{"compound": "aluminium diboride (AlB2)", "space_group": "P-3m1", "method": "OFR2", "mean density of states in a window of roughly ±0.4 eV centred on EF [states/eV per atom]": 0.121}
{"compound": "H4Hg2N2BrCl", "space_group": "Pmm2", "method": "DD-RSH-CAM", "calculated VBM–CBM gap [eV]": 4.58}
{"compound": "FeCu2Al4", "space_group": "R-3m", "system": "(0001) facet, 13.2 Å thin film", "method": "r²SCAN", "mean nearest-neighbour (NN) spacing [angstrom]": 2.471, "distance between the top and bottom atomic planes of the slab [angstrom]": 11.51, "minimum atomic pair distance r_min [angstrom]": 2.464}
{"compound": "Zr2PbO2", "space_group": "I4/mmm", "method": "MACE-MPA-0 (machine-learned potential)", "elastic tensor component C44 [GPa]": 31.55, "Poisson's ratio (Voigt–Reuss–Hill average)": 0.358}
{"compound": "Pb3STeSe", "space_group": "C2", "method": "GW (G0W0 from r2SCAN)", "calculated VBM–CBM gap [eV]": 0.71}
{"compound": "LaZnAl2Si", "space_group": "I4mm", "system": "strontium atom occupying a lanthanum lattice site (Sr_{La}), 1/9 substitution", "method": "mBEEF", "remark": "doubtful: it includes the strain energy of another functional's geometry", "energy of substitution [eV]": 0.80}
{"compound": "CdGeO3 perovskite", "space_group": "Pnma", "system": "Si substituting for Ge, 1 in 8", "method": "PET-OMat-S (machine-learned potential)", "energy of substitution [eV]": -2.36}
{"compound": "Ti3Al7", "space_group": "C2/m", "system": "(1 1 0) facet, 15.0 Å thin film", "method": "LDA", "mean density of states in a window of roughly ±0.2 eV centred on EF [states/eV per atom]": 0.513}
{"compound": "Y4SiPTe2", "space_group": "P2/m", "method": "PET-OMat-S (machine-learned potential)", "Hill shear modulus [GPa]": 40.83, "VRH-averaged elastic modulus E [GPa]": 101.4, "maximum zone-centre phonon frequency ω_max of the modelled cell [1/cm]": 303.9, "Poisson's ratio (Voigt–Reuss–Hill average)": 0.241, "longitudinal wave speed cL in a polycrystal [km/s]": 4.791, "aggregate shear-wave velocity VS [km/s]": 2.797}
{"compound": "Cs2Pt3S4", "space_group": "Fmmm", "system": "tellurium atom occupying a sulfur lattice site (Te_{S}), 1/16 substitution", "method": "r²SCAN", "length of lattice vector a [angstrom]": 6.486, "unit-cell parameter b [angstrom]": 11.07, "lattice parameter c [angstrom]": 14.03, "mean dopant–neighbour distance over the 3 closest atoms [angstrom]": 2.618, "lattice volume change on a per-atom basis [%]": 1.952}
{"compound": "Ti3MnPt12", "space_group": "P4/mmm", "method": "r²SCAN", "mean density of states in a window of roughly ±0.4 eV centred on EF [states/eV per atom]": 0.465, "near-EF spin polarization [%]": 8.50, "largest atomic spin magnetic moment [μ_B]": 4.291}
{"compound": "orthorhombic MnAl6", "system": "nickel atom occupying a manganese lattice site (Ni_{Mn}), 1/4 substitution", "method": "PBEsol+DMFT", "highest long-lived on-site d-electron moment in the paramagnetic (PM) phase [μ_B]": 0.248, "largest instantaneous d-electron local moment [μ_B]": 1.889}
{"compound": "MgHg2Se3", "space_group": "Imm2", "system": "(0 1 0) facet, 12.9 Å thin film", "method": "HSE06", "calculated VBM–CBM gap [eV]": 1.59}
{"compound": "MgScAu2", "space_group": "P6_3/mmc", "system": "neutral magnesium vacancy (V_{Mg}), 32-atom supercell", "method": "HSE06", "mean density of states in a window of roughly ±0.4 eV centred on EF [states/eV per atom]": 0.457}
{"compound": "Sc6As2S", "space_group": "C2/m", "system": "(0 1 0) facet, 3.7 Å thin film", "method": "r²SCAN", "calculated VBM–CBM gap [eV]": 0.00}
{"compound": "ordered BaCaCdAs0.5P0.5Bi", "space_group": "Cm", "method": "GGA-PBEsol", "remark": "doubtful: the gap is so narrow that the bands may be inverted", "mh* (harmonic average over directions) [m0]": 0.107}
{"compound": "CaMnF6", "space_group": "C2/m", "system": "(0 1 0) facet, 8.6 Å thin film", "method": "HSEsol", "largest atomic spin magnetic moment [μ_B]": 2.619}
{"compound": "BaCaIrGa", "space_group": "R3m", "method": "HSE06", "remark": "doubtful: it includes the strain energy of another functional's geometry", "formation energy [eV per atom]": -0.46}
{"compound": "CaMgS2", "space_group": "Cmcm", "method": "SG4", "frequency of the lowest Γ-point optical mode (negative values denote imaginary frequencies) [1/cm]": 83.76, "orientationally averaged electronic relative permittivity εr,∞": 5.009, "orientationally averaged refractive index in the long-wavelength limit": 2.238}
{"compound": "WMo3ReS10", "space_group": "Cm", "system": "sheet, 1 layer", "method": "HSE06+D3(BJ)", "calculated VBM–CBM gap [eV]": 0.00}
{"compound": "Sr2Cu4ZnSi3", "space_group": "C222", "system": "gallium atom occupying a silicon lattice site (Ga_{Si}) (4-fold site), 1/9 substitution", "method": "r2SCAN+SOC", "mean density of states in a window of roughly ±0.4 eV centred on EF [states/eV per atom]": 0.384}
{"compound": "Mg3Zn2CdSe3Te3", "space_group": "Cm", "method": "GGA-PBEsol", "low-frequency dielectric constant": 9.3}
{"compound": "Sc3CoCu2", "space_group": "P4/mmm", "method": "LDA", "total magnetic moment per atom [Bohr magnetons per atom]": 0.00}
{"compound": "Ge5Si", "space_group": "P2_1/m", "system": "(1 0 0) facet, hydrogen-terminated film, 13.8 Å thick", "method": "GGA-PBEsol", "ionisation energy [eV]": 4.44}
{"compound": "Ga2Se2Te", "space_group": "I4_1md", "system": "zirconium atom occupying a gallium lattice site (Zr_{Ga}), 1/12 substitution", "method": "r²SCAN", "length of lattice vector a [angstrom]": 7.384, "lattice parameter c [angstrom]": 10.97, "mean dopant–neighbour distance over the 4 closest atoms [angstrom]": 2.647, "lattice volume change on a per-atom basis [%]": 2.605}
{"compound": "ordered Hf0.5Zr0.5Zn2", "space_group": "F-43m", "system": "neutral zirconium vacancy (V_{Zr}), 24-atom supercell", "method": "HSE06", "mean density of states in a window of roughly ±0.4 eV centred on EF [states/eV per atom]": 0.600}
{"compound": "Sr2HgAsSb", "space_group": "Cmc21", "method": "HSE06", "length of lattice vector a [angstrom]": 4.605, "unit-cell parameter b [angstrom]": 16.99, "lattice parameter c [angstrom]": 7.998, "ρ_calc [g/cm3]": 6.076, "mean nearest-neighbour (NN) spacing [angstrom]": 2.937, "minimum atomic pair distance r_min [angstrom]": 2.754}
{"compound": "TiSn4S10", "space_group": "P-3m1", "system": "neutral titanium self-interstitial (Ti_{i}), vs. pure elements, 45 atoms/cell", "method": "r2SCAN+D3(BJ)", "remark": "doubtful", "formation energy E_f [eV]": -1.29}
{"compound": "Cu3Si", "system": "(0001) film, about 8 Å thick, with Au for the outermost Cu", "method": "BLYP", "remark": "doubtful", "WF [eV]": 4.70}
{"compound": "BaPt4B4", "space_group": "I4/m", "method": "r²SCAN", "average volume per atom [Å³ per atom]": 14.2}
{"compound": "Ba4MnTaO8", "space_group": "Cmmm", "method": "B1WC", "calculated maximum gap around the Fermi energy [eV]": 2.214, "calculated energy gap between occupied and unoccupied states [eV]": 2.214, "largest atomic spin magnetic moment [μ_B]": 3.722}
{"compound": "Zr2TaGe6", "space_group": "C222", "system": "(0 0 1) facet, 6.9 Å thin film", "method": "HISS", "remark": "doubtful: it includes the strain energy of another functional's geometry", "surface formation energy [J/m²]": 1.78}